Compound & Space group & System & Method & Remark & Result \\
\hline
α-Al$_2$O$_3$ & - & nearest-neighbor F$_{\mathrm{O}}$–Hf$_{\mathrm{Al}}$ pair, charge -1, spin 1/2, about C1 symmetry, nucleus: F with 1 Al at 1.76 Å and 1 Hf at 2.11 Å, part of the defect, 2.11 Å from the atom with the most spin & HSE06 hybrid DFT & - & site spin magnetisation (Voronoi-cell integration) 0.066 electrons; s-orbital spin population in the atom's PAW sphere 0.001 electrons; l = 1 component of the spin population in the atom's PAW sphere 0.024 electrons \\
coherent rutile TiO$_2$/GeO$_2$ multilayer with periodic (101) stacking & - & alternating 1 and 3 cation planes, zero stress & DFT-LDA & not checked against measurements & reaction energy for formation from 0.25 TiO$_2$ (rutile) + 0.75 GeO$_2$ (rutile) 68.2 meV per formula unit \\
6-layer stack of BN in Ab Bc Ca Ab Bc Ab stacking & - & sites labeled bottom to top, uppercase for anions and lowercase for cations & HSE06 on r²SCAN+rVV10 geometries & not checked against measurements & contribution of layer 6 from the bottom to the valence band maximum 0.00 %; vacuum-aligned CBM at M (top-side vacuum reference) -1.016 eV; layer-projected weight of the conduction band minimum (CBM) on layer 1 from the bottom 1 %; layer-projected weight of the conduction band minimum (CBM) on layer 2 from the bottom 6 %; layer-projected weight of the conduction band minimum (CBM) on layer 3 from the bottom 18 %; layer-projected weight of the conduction band minimum (CBM) on layer 4 from the bottom 30 % \\
the aqueous oxidation of the Ge-Si bond of GeH(SiH3)(OH)-SiH3 (a cluster model of SiGe) by H2SO5 & - & 3 further explicit waters, etchant at 1 mol/L, its parts already together, one-step oxidation & PBE0-D3(BJ)/SMD//B3LYP-D4 & this method missed its lab check; ωB97M-V's barriers for Ge and SiGe are far above those from measured etch rates & ΔG‡(25 °C, largest rise from reactants or any earlier minimum) 73.2 kJ mol⁻¹; log10 of the pseudo-first-order Eyring rate constant per bond in s⁻¹ at 25 °C and 1 mol/L preassociated etchant 0.0 \\
zinc blende GaN co-doped with 16.7% Be and 16.7% Ti on the cation sites & - & fully relaxed, single Ga$_{32}$Be$_8$Ti$_8$N$_{48}$ SQS & DFT-LDA & not checked against measurements & cell length a 4.388 Å \\
polar orthorhombic (Pca21) Hf0.5Zr0.5O2 with Ta on 12.5% of the cation sites and N on 6.25% of the anion sites & - & stress-free, one quasi-random Hf14Zr14Ta4O60N4 cell, uniform polarization reversal with oxygen crossing the cation planes, through Pbcm & DFT-LDA & the same calculation in r2SCAN+rVV10 missed its lab check; real films switch at far lower fields & E$_c$,int from the path's maximum slope, forward direction 17.1 MV/cm; intrinsic switching field from the maximum slope of the energy path, backward 17.5 MV/cm \\
amorphous In-Ga-Zn-O (In:Ga:Zn = 3:1:1) & - & Ga atom (bonded to 4 O at 1.85 to 1.86 Å), pristine, quenched model 7 & LAK on r²SCAN geometries & such values missed their lab check; a learned potential made the glass & gallium-71 quadrupolar coupling C_Q -13.7 MHz \\
HfZrO4 & Pc & Pt on Hf's site, polar orthorhombic phase, Hf and Zr in alternate (001) planes, charge +1, spin 1/2, about C1 symmetry, nucleus: O with 2 Zr at 2.05 to 2.15 Å and 1 Hf at 2.14 Å, 2.9 Å from the atom with the most spin & r²SCAN on HSE06 geometries & - & C$_Q$(¹⁷O) 2.04 MHz; site spin magnetisation (Voronoi-cell integration) 0.013 electrons \\